Calculated properties

compound	symmetry	system	method	remark	result
(100) silicon substrate, originally bare with buckled dimers in a p(2×2) pattern, that has taken up 10.2 × 10¹⁴ Cl atoms cm⁻²	-	recoil ejection of Cl from the surface, kick along the outward normal to the Cl atom, which has 1 Cl-Si bond to the surface and is outermost, 1.18 nm² cell at 0 K, one trajectory after a recoil of 3.683 eV, the departing fragment being the kicked atoms with any ligands that hung on them, less any that have broken away	r2SCAN molecular dynamics	-	peak retarding force on the leaving fragment 2.64 eV/Å; rise of the departing fragment at the maximum attractive force 1.42 angstrom
reaction CH3OH* → CH3* + OH* on Ru(0001) precovered with 1.9 (MeCp) per nm²	-	1.59 nm² cell	harmonic transition-state theory on rev-vdW-DF2	this method missed its lab check on clean surfaces' barriers	log10 k_fwd (s⁻¹) at 200 °C -0.8; log10 k_fwd (s⁻¹) at 300 °C 1.7; log10 k_fwd (s⁻¹) at 400 °C 3.4; log10 of the site-normalized backward rate constant in s⁻¹ at unit coverages, 300 °C -7.2; log10 of the reactive sticking probability at 300 °C, assuming no blocking by the layer -9.6
Hf-O bond breaking in the cluster Hf(OH)3-OZr(OH)3, modelling doped or mixed HfO2, by H2O2 in aqueous solution, the O-O bond of H2O2 kept intact	-	3 further explicit waters, etchant at 1 mol/L, a path on which the metal first binds the new group	PBE0-D3(BJ)/SMD//B3LYP-D4	this method missed its lab check; the metal has fewer neighbors than in many solids, so may react far more easily than its film; the metal may hold too few waters; ωB97M-V's barriers on metals are below measured ones; forms with a further bridge, which can be much lower, were left out	base-10 logarithm of the per-bond Eyring rate in s⁻¹ at 25 °C and an etchant concentration of 1 mol L⁻¹ 4.6
reaction SiH2I2* → SiH2I* + I* on Si-terminated CoSi2(111) precovered with 2.7 Me-amd per nm²	-	1.49 nm² cell, Me-amd: N,N'-dimethylacetamidinate	harmonic transition-state theory on rev-vdW-DF2	this method missed its lab check on clean surfaces' barriers; the layer rearranges into a lower form than its reference; an adsorbed state may be short-lived; the layer has a lower arrangement that the search missed; the barrier may be too low, as DFT didn't follow the whole path	log10 of the site-normalized backward rate constant in s⁻¹ at unit coverages, 300 °C -3.3
short-circuited Ru(0001)/wurtzite Al0.86B0.14N(0001)/Ru(0001) capacitor	-	8 cation planes thick, ordered alloy with zigzag chains of the rarer cation, hcp Ru strained to fit the film, single domain, at the interface that the polarization points away from	r2SCAN+rVV10	not checked against measurements; an interface reacted	areal number density of film N to electrode Ru contacts 17.9 per nm²; shortest distance from a film nitrogen atom to an electrode ruthenium atom 2.14 angstrom; ⟨d⟩ of N(film)–Ru(electrode) contacts 2.25 angstrom; areal number density of film Al to electrode Ru contacts 19.7 per nm²; shortest distance from a film aluminum atom to an electrode ruthenium atom 2.76 angstrom; ⟨d⟩ of Al(film)–Ru(electrode) contacts 2.91 angstrom
4H-silicon carbide	P6_3mc, no. 186	Re at the Si position (Re_Si), in its lowest form at each charge	HSE	not checked against measurements	variation in defect formation energy with Fermi level at the top of the valence band, charge state -1, isotropic volume change of -1.5% 162 meV; variation in defect formation energy with Fermi level at the top of the valence band, charge state -1, isotropic volume change of +1.5% -157 meV; formation enthalpy change of the defect in charge state -1 with -2% equibiaxial strain in the (001) plane, Fermi energy at the valence-band edge 315 meV; formation enthalpy change of the defect in charge state -1 with +2% equibiaxial strain in the (001) plane, Fermi energy at the valence-band edge -490 meV; change in defect formation energy at -1% strain under uniaxial stress along [100] for charge state -1, most favorable orientation, Fermi level at the VBM 8 meV; change in defect formation energy at +1% strain under uniaxial stress along [100] for charge state -1, most favorable orientation, Fermi level at the VBM -118 meV
polar Pca2₁ phase of Hf0.5Zr0.5O2 with 9.38 cat.% Y and 9.38 cat.% V	-	stress-free, one quasi-random Hf13Zr13Y3V3O64 cell, single domain, axis 1 the long one and 3 along the polarization as counted from fluorite	r²SCAN	not checked against measurements; the polar phase is strongly distorted	elastic stiffness coefficient c11 (Voigt notation) 227 GPa; elastic stiffness coefficient c22 (Voigt notation) 334 GPa; elastic stiffness coefficient c33 (Voigt notation) 359 GPa; elastic stiffness coefficient c23 (Voigt notation) 129 GPa; elastic stiffness coefficient c13 (Voigt notation) 75 GPa; elastic stiffness coefficient c12 (Voigt notation) 89 GPa
cubic CoTi	Pm-3m, no. 221	C in an interstitial position (C_i), most stable site, C next to 2 Co and 4 Ti	r²SCAN	run without spin, though r2SCAN and PBEsol would make the crystal ferromagnetic	C vibrational energy ħω (lowest of three modes, frozen host lattice) 77 meV; second-lowest of the three local vibrational mode energies of C (host atoms fixed) 77 meV; energy of the highest of the three local vibrational modes of C in a frozen host lattice 86 meV
bare Ta(110)	-	surface Ta atom (bonded to H and 10 Ta; level with the adsorbate-free surface's top heavy atom; one of 2 alike) beside reacted SiHMe3 (split into C3H9Si (on Ta) and H (on Ta)), coverage 0.81 per nm²	RPBE ΔSCF on r2SCAN+rVV10 geometries	its lab check passed, but had no case like this; other products may be lower	Ta 4f7/2 core-level binding energy (CLBE, Fermi-level reference, aligned to one measured peak) 21.92 eV; Ta 4f7/2 binding energy shift relative to the substrate peak 0.35 eV
splitting of the Si–Si bond of the Si model cluster SiF3-SiF3 on reaction with the HF2⁻ anion under aqueous conditions	-	3 further explicit waters, etchant at 1 mol/L, associative path	PBE0-D3(BJ)/SMD//B3LYP-D4	this method missed its lab check; the change with temperature is unreliable	base-10 logarithm of the per-bond Eyring rate in s⁻¹ at 80 °C and an etchant concentration of 1 mol L⁻¹ 6.0
the gas-phase insertion CoCl2 + SiCl2 → Co(SiCl3)Cl	-	-	PBE0-D3(BJ) on a saddle from the learned potential OrbMol-v2	not checked against measurements; DFT didn't confirm this saddle	transition-state electronic energy relative to the separated reactants (quartet path) -107.7 kJ/mol
Si-C bond-breaking step in wet etching of low-k OSG (modeled by the Si(OH)3-CH3 cluster) by aqueous F⁻	-	2 further explicit waters, etchant at 1 mol/L, associative path	r2SCAN-D4/SMD//B3LYP-D4	this method missed its lab check	G_rel of the reactant complex (RC) at 25 °C, with the infinitely separated reactants set to zero -8.1 kJ mol⁻¹; ΔG‡(TS1) vs. separated reactants (Si–F formation, 25 °C) 42.3 kJ mol⁻¹; free energy of the adduct intermediate relative to the isolated reactants at 25 °C 28.3 kJ mol⁻¹; Gibbs free energy of TS2 (Si–C bond cleavage with H transfer) relative to the separated reactants at 25 °C 131.3 kJ mol⁻¹; Gibbs free energy of the product complex relative to the separated reactants at 25 °C -75.8 kJ mol⁻¹
aqueous cleavage of the Ti-N bond of Ti(OOH)(OH)2-NHTi(OH)3 (a cluster model of titanium nitride in peroxide) by HO2⁻ (keeping its O-O bond)	-	3 further explicit waters, etchant at 1 mol/L, an alternative to the lowest path found, a path on which the metal first binds the new group	r2SCAN-D4/SMD//B3LYP-D4	this method missed its lab check; the metal has fewer neighbors than in many solids, so may react far more easily than its film; the metal may hold too few waters; ωB97M-V's barriers on metals are below measured ones; forms with a further bridge, which can be much lower, were left out	activation free energy at 25 °C (largest rise from the reactants or any earlier minimum) 47.7 kJ mol⁻¹
free-standing (101) slab of tetragonal (P42/nmc) ZrO2 with 6 cation layers	-	indexed on a 3.6 × 3.6 × 5.2 Å cell, with 2 H2O taken up on each face, doped with 1 Ti for Zr per 45 Å² cell, dopants in the middle layers	PBEsol on r2SCAN+rVV10 geometries	not checked against measurements; sensitive to the arrangement of H	unsigned change in vacuum-level step relative to the undoped film 0.02 eV
amorphous phase of In-Ga-Zn-O with 2:1:2 cation stoichiometry	-	O atom (bonded to 4 In; 3.94 Å from the defect) at interstitial H (charge -1; as a hydroxyl; nearest metals In at 2.6 Å, In at 2.6 Å, Zn at 2.8 Å, In at 2.9 Å and Zn at 3.1 Å)	HSE06 on r2SCAN geometries	such values missed their lab check; a learned potential made the glass; it may ionize in a larger cell; metals trap two of the electrons, and in HSE06 such forms are almost never as stable as charge +1	¹⁷O quadrupolar coupling constant C_Q -2.59 MHz
the reaction SiCl4* → SiCl3* + Cl* on Si-terminated Mo3Si(110) precovered with 8.9 O per nm²	-	1.35 nm² cell	RPBE//rev-vdW-DF2	the layer has a lower arrangement that the search missed; the layer rearranges into a higher form than its reference, and a lower one may exist; the clean surface's value is doubtful	transition-state energy relative to that on the clean surface, both referenced to the gas phase 1.01 eV
bare m-ZrO2(001) in a rearranged geometry after 1:2 exchange of oxygen for bromine at 2.8 O sites/nm²	-	removal of one surface atom as ZrBr4(g), 1.07 nm² cell	HSE06//r2SCAN+rVV10	not checked against measurements; a rebuilt layer, which a real surface needn't reach; an upper bound	lowest removal energy found among the sites, with any ligands supplied by the surface 2.90 eV
amorphous phase of In-Ga-Zn-O with 1:1:2 cation stoichiometry	-	O atom (bonded to 1 In, 1 Ga and 1 Zn; 2.79 Å from the defect) at an O vacancy with one H 2.1 Å away (charge -1; as H on metal; the missing O was bonded to 2 Ga and 1 Zn; the metals nearest to the vacant site are Ga at 1.4 Å, Ga at 1.4 Å, Zn at 2.1 Å, In at 3.1 Å and Zn at 3.1 Å)	LAK on r2SCAN geometries	such values missed their lab check; a learned potential made the glass; metals trap two of the electrons, and in HSE06 such forms are almost never as stable as charge +1	¹⁷O quadrupolar coupling constant C_Q 4.85 MHz
wurtzite AlN with 16.7% Zn and 16.7% Zr on the cation sublattice	-	(0001) film at -1% biaxial strain, one quasi-random Al32Zn8Zr8N48 cell	r2SCAN+rVV10	-	mean atomic charge of Zn from Bader analysis 1.08 e
Si–C bond-breaking reaction of SiF3-CH2CH2SiH3 (a cluster modeling SiC or SiCO) with HF2⁻ in water	-	3 further explicit waters, etchant at 1 mol/L, associative path	r2SCAN-D4/SMD//B3LYP-D4	this method missed its lab check; the change with temperature is unreliable; B3LYP-D4 and ωB97M-V disagree, so the saddle may be misplaced	base-10 logarithm of the per-bond Eyring rate in s⁻¹ at 80 °C and an etchant concentration of 1 mol L⁻¹ -2.2
shorted capacitor of polar (Pca21) ZrO2 (001) on Ti-ended TiN(111) and under Mo(110)	-	8 cation planes thick, rock-salt TiN and bcc Mo strained to fit the film, abrupt single-domain model, polarization counted from cubic fluorite, polarized toward the top interface	RPBE on r2SCAN+rVV10 geometries	not checked against measurements	out-of-plane internal field E_int in the film (positive if parallel to the polarization) 3.3 MV/cm
wurtzite aluminum nitride	P6_3mc, no. 186	O at the N position neighboring Sc at the Al position (O_N–Sc_Al), charge +1, atom: Sc with 3 N at 2.02 to 2.06 Å and 1 O at 2.10 Å, part of the defect	r²SCAN	-	ground-state Bader charge of Sc 1.87 e
product-side complex on the gas-phase ligand-exchange pathway from Hf(CH3)F3 + Al(CH3)3 to Hf(CH3)2F2 + Al(CH3)2F	-	singlet	ωB97M-V//ωB97X-D3(BJ)	not checked against measurements	enthalpy minus the summed enthalpies of the isolated reactants, all at 298 K -125.2 kJ mol⁻¹
short-circuited Ru(0001)/wurtzite Al0.67Sc0.33N(0001)/Ru(0001) capacitor	-	8 cation planes thick, ordered alloy with zigzag chains of the rarer cation, hcp Ru strained to fit the film, abrupt single-domain model, with 1/3 N removed for each outermost cation at its top interface, polarized away from the top interface	TASK on r2SCAN+rVV10 geometries	the same calculation in HSE06 missed its lab check	φBn at the interface where P points from the electrode into the film 1.67 eV; EC − EF at the interface that the polarisation points towards 2.15 eV; Schottky barrier for holes ΦBp (P away from the contact) 2.30 eV; p-type SBH (polarization into the interface) 1.82 eV
amorphous ternary oxide containing indium and gallium in a mole ratio of 1 to 2	-	O atom (neighbours Ga at 2.02 Å (which has 4 O), In at 2.10 Å (5 O), Ga at 2.20 Å (5 O), In at 2.23 Å (5 O); 2.4 Å from the defect) at an O vacancy (charge 0; the missing O was bonded to 3 In and 1 Ga; nearest metals Ga at 1.8 Å, In at 2.0 Å, In at 2.0 Å, In at 2.8 Å and In at 3.6 Å)	LAK on r2SCAN geometries	such values missed their lab check; a learned potential made the glass	¹⁷O quadrupolar coupling constant C_Q 3.00 MHz; quadrupole asymmetry parameter η 0.77
reaction HCOOH* → HCO* + OH* on Rh(211) precovered with 1.7 (MeCp) per nm²	-	1.78 nm² cell	rev-vdW-DF2	this method missed its lab check on clean surfaces' barriers; the layer has a lower arrangement that the search missed; the clean surface's cell may differ in width	transition-state energy relative to that on the clean surface, both referenced to the gas phase -0.13 eV
tetragonal hafnium silicate (HfSiO4)	I4_1/amd, no. 141	Mn at the Hf position (Mn_Hf), charge +1, spin 2, about Cs symmetry, nucleus: Si with 4 O at 1.59 to 1.64 Å, 2.64 Å from the atom with the most spin	DD-PBE0 on HSE06 geometries	the ground state is unsure	integrated spin magnetization in the atom's Voronoi volume 0.004 electrons
the reaction Al(CH3)3* → Al(CH3)2* + CH3* on Al-terminated RuAl(100) precovered with 2.5 Me-amd per nm²	-	1.61 nm² cell, Me-amd: N,N'-dimethylacetamidinate	harmonic transition-state theory on RPBE//rev-vdW-DF2	the layer rearranges into a higher form than its reference, and a lower one may exist; any barrier to entering the layer is left out	log10 of the reactive sticking probability at 300 °C, assuming no blocking by the layer -24.2
monolayer GaS on a polar monolayer of CuBiP2S6	-	√3×√3 on 1×1 cells, rotated by 30°, the polar layer strained to fit, the polar layer's dipole away from GaS, which lies on its side without the Cu	r2SCAN+rVV10	not checked against measurements	theoretical energy band gap 2.27 eV
AuAl2	Fm-3m	free-standing 0.57 nm diameter [110] nanowire, 6 atoms per repeat, as Al4Au2	r²SCAN	partly reconstructed from the ideal cut; magnetic here, unlike the bulk, perhaps spuriously; another spin state competes	N(EF) (with broadening, EF within the gap) 0.0716 states/(eV atom)
amorphous phase of In-Ga-Zn-O with 3:2:1 cation stoichiometry	-	O atom (bonded to 3 In and 1 Zn; 3.96 Å from the defect) at interstitial H (charge +1; as a hydroxyl; nearest metals In at 2.5 Å, Zn at 2.5 Å, Zn at 2.8 Å, In at 2.9 Å and In at 3.0 Å)	r²SCAN	such values missed their lab check; a learned potential made the glass	¹⁷O quadrupolar coupling constant C_Q -1.48 MHz; quadrupole asymmetry parameter η 0.31
α-cristobalite SiO2(101) with 4.9 single silanols per nm²	-	reaction O-GeCl3* + Sb(SiMe3)3 → O-GeCl2(Sb(SiMe3)2)* + SiMe3Cl (ligand swap with a co-reactant; following O-H* + GeCl4 → O-GeCl3* + HCl; the grafted Ge is bonded to one O of the surface), 1.63 nm² cell	HSE06-D3(BJ)//r2SCAN+rVV10	not checked against measurements	E_rxn (separated products vs. separated reactants) -1.39 eV; reaction energy at the most stable site found, from separated reactants to separated products -1.73 eV; ΔE_rxn from the separated reactants to the adsorbed products, prior to desorption -2.14 eV; desorption energy E_des (gaseous product) 0.75 eV